When a Ga atom (bonded to 5 O at 1.87 to 2.13 Å) (the higher in coupling of 2 such) in amorphous phase of InGaZnO₄ (3 K/ps quench) (pristine, quenched model 3) is calculated with r2SCAN with semicore states (remark: such values missed their lab check; a learned potential made the glass), the ⁷¹Ga C_Q is -16.0 MHz.